Computed values

compound; symmetry; case; method; remark; hole effective mass (harmonic mean over directions) [m₀]
ordered ZnSe0.5S0.5; #156; 2/2 superlattice; PBEsol; -; 0.323
HgPbMg2Se4; #156; 2/2 superlattice; RPBE; -; 0.318
KTlTeCl6; F-43m; 1 + 1 superlattice; r2SCAN; -; 2.268
BaSrZnMoO6; #166; 2/2 superlattice; LDA; doubtful; 0.709
ideal β-cristobalite GeO2; -; -; GLLB-SC; doubtful; 1.485
ordered GeS0.5Te0.25Se0.25; #6; 3/3 superlattice; PBEsol; doubtful: the gap is so narrow that the bands may be inverted; 0.112
ceria (CeO2); Fm-3m; -; PBE; -; 1.413
WSeS; #164; 2/2 superlattice; revPBE; -; 0.730